DFT results

| crystal | space group | system | functional | remark | result |
|---|---|---|---|---|---|
| α-Al2O3 | R-3c | C on Al's site next to Ga on Al's site, charge +3, spin 1, about C1 symmetry, nucleus: O with 3 Al at 1.88 to 2.02 Å, with the most spin | DD-PBE0 on HSE06 geometries | - | ¹⁷O isotropic hyperfine coupling constant -30.1 MHz; axial component of the ¹⁷O hyperfine tensor, (A∥ − A_iso)/2 -62.3 MHz; e²qQ/h for ¹⁷O -13.0 MHz; Voronoi spin population of the atom 0.811 electrons |
| baddeleyite-type hafnia | - | rhodium at the hafnium position, charge +2, spin 3/2, about C1 symmetry, nucleus: O with 1 Rh at 2.13 Å and 3 Hf at 2.20 to 2.45 Å, 2.13 Å from the atom with the most spin | DD-PBE0 on HSE06 geometries | a lower, rearranged state exists | ¹⁷O isotropic hyperfine coupling constant -4.56 MHz; axial component of the ¹⁷O hyperfine tensor, (A∥ − A_iso)/2 -2.35 MHz; e²qQ/h for ¹⁷O -4.40 MHz; Voronoi spin population of the atom 0.067 electrons |
| m-zirconium dioxide | - | titanium-vacancy pair (Ti_Zr–v_O), charge +1, spin 1/2, on the O site with 3 Zr at a mean 2.09 Å, about C1 symmetry, nucleus: O with 1 Ti at 1.95 Å and 2 Zr at 2.11 to 2.17 Å, 1.95 Å from the atom with the most spin | PBEsol on HSE06 geometries | - | ¹⁷O isotropic hyperfine coupling constant 3.68 MHz; axial component of the ¹⁷O hyperfine tensor, (A∥ − A_iso)/2 -1.65 MHz; Voronoi spin population of the atom 0.002 electrons |
| HZO (HfZrO4) | Pc, no. 7 | fluorine-lanthanum pair (F_O–La_Zr), polar orthorhombic phase, Hf and Zr in alternate (001) planes, charge -1, spin 1/2, on the O site with 1 Hf and 2 Zr at a mean 2.11 Å, about C1 symmetry, nucleus: O with 2 Hf at 2.13 to 2.19 Å and 2 Zr at 2.14 to 2.17 Å, 2.17 Å from the atom with the most spin | HSE06 | this charge is never the stable one | ¹⁷O isotropic hyperfine coupling constant -1.94 MHz; axial component of the ¹⁷O hyperfine tensor, (A∥ − A_iso)/2 -6.50 MHz; e²qQ/h for ¹⁷O -0.85 MHz; asymmetry of the EFG tensor 0.72; Voronoi spin population of the atom 0.077 electrons; atomic p spin population ρ_p (PAW sphere) 0.019 electrons |